Calculated properties

We ran LAK on r2SCAN geometries on an O atom (bonded to 1 In and 2 Ga; 2.99 Å from the defect) at interstitial H (charge +1; as a hydroxyl; nearest metals Ga at 2.4 Å, Ga at 2.4 Å, Ga at 2.8 Å, Zn at 3.0 Å and Ga at 3.1 Å) in In-Ga-Zn oxide (amorphous, 1:4:1 metal atomic ratio) (remark: such values missed their lab check; a learned potential made the glass) and found that its C_Q(¹⁷O) is 5.40 MHz.
We ran LAK on r2SCAN geometries on an O atom (bonded to 3 Ga at 1.87 to 1.94 Å) in amorphous In-Ga mixed oxide with a molar In-to-Ga ratio of 1:5 (non-defective cell, melt-quench realization 5) (remark: such values missed their lab check; a learned potential made the glass) and found that its C_Q(¹⁷O) is 6.25 MHz.
We ran r2SCAN with semicore states on an O atom (bonded to 2 In and 1 Ga at 1.86 to 2.11 Å) in amorphous In-Ga mixed oxide with a molar In-to-Ga ratio of 1:1 (non-defective cell, melt-quench realization 6) (remark: such values missed their lab check; a learned potential made the glass) and found that its C_Q(¹⁷O) is 4.50 MHz.
When an O atom (bonded to 4 In; to 2 In and 1 Ga without the defect; 2.61 Å from the defect) at interstitial H (charge -1; as H on metal; nearest metals Ga at 1.6 Å, In at 2.4 Å, In at 3.1 Å, In at 3.3 Å and Ga at 3.6 Å) in amorphous In-Ga mixed oxide with a molar In-to-Ga ratio of 3:1 is calculated with LAK on r2SCAN geometries (remark: such values missed their lab check; a learned potential made the glass; usually not the lowest form at this charge; includes a lasting rearrangement of the glass), the C_Q(¹⁷O) is 2.19 MHz.
We ran LAK on r2SCAN geometries on an O atom (bonded to 2 In and 2 Zn; 3.30 Å from the defect) at interstitial H (charge +1; as a hydroxyl; nearest metals In at 2.5 Å, In at 2.6 Å, Zn at 2.7 Å, In at 2.8 Å and Zn at 2.9 Å) in amorphous In-Zn oxide (In:Zn = 2:1) (remark: such values missed their lab check; a learned potential made the glass; the sign means little, as η is near 1) and found that its C_Q(¹⁷O) is 3.29 MHz.
We ran r2SCAN on an O atom (bonded to 2 Ga; to 1 In and 2 Ga without the defect; 3.68 Å from the defect) at an O vacancy holding two H (charge +2; as one H on metal and a hydroxyl; the missing O was bonded to 2 In and 1 Ga; nearest metals Ga at 1.9 Å, In at 2.7 Å, Ga at 3.0 Å, Ga at 3.2 Å and In at 3.4 Å) in amorphous In-Ga mixed oxide with a molar In-to-Ga ratio of 1:2 (remark: such values missed their lab check; a learned potential made the glass) and found that its C_Q(¹⁷O) is 3.93 MHz and its ηQ is 0.82.
When an O atom (bonded to 2 In and 2 Zn at 1.94 to 2.34 Å) in amorphous In-Zn mixed oxide with a molar In-to-Zn ratio of 1:2 (non-defective cell, melt-quench realization 6) is calculated with r2SCAN with semicore states (remark: such values missed their lab check; a learned potential made the glass), the C_Q(¹⁷O) is -2.08 MHz.
When an O atom (bonded to 2 In, 1 Ga and 1 Zn; 2.97 Å from the defect) at an O vacancy with one H 3.2 Å away (charge -1; as H on metal; the missing O was bonded to 2 In, 1 Ga and 1 Zn; the metals nearest to the vacant site are Ga at 1.5 Å, In at 1.9 Å, In at 2.1 Å, Ga at 3.7 Å and In at 3.8 Å) in In-Ga-Zn oxide (amorphous, 4:1:1 metal atomic ratio) is calculated with HSE06 on r2SCAN geometries (remark: such values missed their lab check; a learned potential made the glass; it may ionize in a larger cell; metals trap two of the electrons, and in HSE06 such forms are almost never as stable as charge +1; includes a lasting rearrangement of the glass), the C_Q(¹⁷O) is -2.57 MHz.
We ran r2SCAN on an O atom (bonded to 2 In, 1 Ga and 1 Zn; 3.23 Å from the defect) at an O vacancy holding one H (charge -1; as H on metal; the missing O was bonded to 3 In; nearest metals In at 1.9 Å, In at 2.2 Å, In at 2.2 Å, Zn at 3.5 Å and Zn at 3.5 Å) in In-Ga-Zn oxide (amorphous, 3:1:2 metal atomic ratio) (remark: such values missed their lab check; a learned potential made the glass; it may ionize in a larger cell; metals trap two of the electrons, and in HSE06 such forms are almost never as stable as charge +1; includes a lasting rearrangement of the glass) and found that its C_Q(¹⁷O) is -2.23 MHz and its ηQ is 0.74.
When an O atom (bonded to 2 Ga and 1 Zn; 2.89 Å from the defect) at an O vacancy holding one H (charge +1; as H on metal; the missing O was bonded to 2 Ga and 1 Zn; nearest metals Ga at 1.8 Å, Zn at 2.1 Å, Ga at 2.8 Å, Zn at 2.9 Å and Ga at 3.2 Å) in amorphous Ga-Zn mixed oxide with a molar Ga-to-Zn ratio of 1:1 is calculated with HSE06 on r2SCAN geometries (remark: such values missed their lab check; a learned potential made the glass), the C_Q(¹⁷O) is 5.15 MHz.
When an O atom (bonded to 2 In and 1 Ga; 3.44 Å from the defect) at interstitial H (charge -1; as H on metal; nearest metals In at 1.9 Å, In at 1.9 Å, In at 2.8 Å, Ga at 3.0 Å and Ga at 3.1 Å) in In-Ga-Zn oxide (amorphous, 2:3:1 metal atomic ratio) is calculated with LAK on r2SCAN geometries (remark: such values missed their lab check; a learned potential made the glass; usually not the lowest form at this charge; includes a lasting rearrangement of the glass), the C_Q(¹⁷O) is 4.65 MHz.
We ran r2SCAN with semicore states on an O atom (bonded to 1 In, 1 Ga and 1 Zn at 1.83 to 2.15 Å) (the lower in coupling of 2 such) in a-InGaZnO4 cooled at a rate of 3 × 10¹² K/s (non-defective cell, melt-quench realization 6) (remark: such values missed their lab check; a learned potential made the glass) and found that its C_Q(¹⁷O) is 4.41 MHz.
When an O atom (bonded to 1 Ga and 3 Zn; 2.88 Å from the defect) at an O vacancy holding two H (charge 0; as two H on metals; the missing O was bonded to 1 Ga and 3 Zn; nearest metals Ga at 1.8 Å, Zn at 2.0 Å, Zn at 2.7 Å, Zn at 2.8 Å and Zn at 3.1 Å) in amorphous Ga-Zn oxide (Ga:Zn = 1:5) is calculated with HSE06 on r2SCAN geometries (remark: such values missed their lab check; a learned potential made the glass), the C_Q(¹⁷O) is -1.68 MHz.
When an O atom (bonded to 2 Ga and 1 Zn; 3.59 Å from the defect) at an O vacancy (charge 0; the missing O was bonded to 2 Ga and 2 Zn; nearest metals Ga at 1.6 Å, Ga at 1.8 Å, Zn at 2.5 Å, Zn at 2.6 Å and Zn at 2.8 Å) in amorphous Ga-Zn oxide (Ga:Zn = 2:1) is calculated with LAK on r2SCAN geometries (remark: such values missed their lab check; a learned potential made the glass), the C_Q(¹⁷O) is 3.96 MHz.
We ran r2SCAN on an O atom (bonded to 1 In and 2 Ga; 3.43 Å from the defect) at an O vacancy holding two H (charge +2; as one H on metal and a hydroxyl; the missing O was bonded to 2 In and 2 Ga; nearest metals Ga at 1.8 Å, Ga at 1.9 Å, In at 2.7 Å, In at 3.2 Å and Ga at 3.5 Å) in amorphous In-Ga oxide (In:Ga = 2:1) (remark: such values missed their lab check; a learned potential made the glass; includes a lasting rearrangement of the glass) and found that its C_Q(¹⁷O) is 5.36 MHz and its ηQ is 0.63.
When an O atom (bonded to 2 In and 1 Ga; 3.74 Å from the defect) at an O vacancy holding one H (charge -1; as H on metal; the missing O was bonded to 4 In; nearest metals In at 1.5 Å, In at 2.1 Å, In at 2.2 Å, In at 2.5 Å and Zn at 3.7 Å) in amorphous In-Ga-Zn oxide (In:Ga:Zn = 5:1:6) is calculated with HSE06 on r2SCAN geometries (remark: such values missed their lab check; a learned potential made the glass; it may ionize in a larger cell; metals trap two of the electrons, and in HSE06 such forms are almost never as stable as charge +1), the C_Q(¹⁷O) is 4.39 MHz.